First-principles data

NbGe₂O₆ (space group P-31m, #162) by DFT-PBEsol => lowest optical-branch frequency at the BZ center (negative for an imaginary mode) 157.9 cm⁻¹
ZrSiTe, sheet, +3% uniaxial strain along a shortest lattice vector, other dimensions held by DFT-r2SCAN => lowest optical-branch frequency at the BZ center (negative for an imaginary mode) 62.94 cm⁻¹
Cd₅ZnS₃Se₃ (space group P3m1, #156) by SevenNet-l3i5 (machine-learned potential) => lowest optical-branch frequency at the BZ center (negative for an imaginary mode) 22.76 cm⁻¹
Zn₂SbNi₃O₈ (space group R-3m, #166) by DFT-PBEsol (remark: not the ground state) => lowest optical-branch frequency at the BZ center (negative for an imaginary mode) 142.4 cm⁻¹
InAl₃PSb₃ (space group R3m, #160) by PET-OMAD-S (machine-learned potential) => lowest optical-branch frequency at the BZ center (negative for an imaginary mode) 38.60 cm⁻¹
Hf2Al2C (space group R-3m) by PET-MAD-S 1.6 (machine-learned potential) => lowest optical-branch frequency at the BZ center (negative for an imaginary mode) 69.59 cm⁻¹
Ti₇Cr (space group I4/mmm, #139) by DFT-PBEsol => lowest optical-branch frequency at the BZ center (negative for an imaginary mode) -58.37 cm⁻¹
Sn3Si4C2Ge5 (space group R3m) by PET-OMAD-S (machine-learned potential) => lowest optical-branch frequency at the BZ center (negative for an imaginary mode) 30.20 cm⁻¹
La2PdCu (space group P4/mmm) by PET-OMAD-S (machine-learned potential) => lowest optical-branch frequency at the BZ center (negative for an imaginary mode) 45.91 cm⁻¹
Ca₂V₂Ni₁₁Pd (space group I4/mmm, #139) by SevenNet-0 (machine-learned potential) => lowest optical-branch frequency at the BZ center (negative for an imaginary mode) 67.52 cm⁻¹
C6H9N3Te2 (space group P21) by rVV10 => lowest optical-branch frequency at the BZ center (negative for an imaginary mode) 28.37 cm⁻¹
C₁₆H₂₂O₈ (space group P-1, #2), under 3 GPa by rVV10 => lowest optical-branch frequency at the BZ center (negative for an imaginary mode) 71.53 cm⁻¹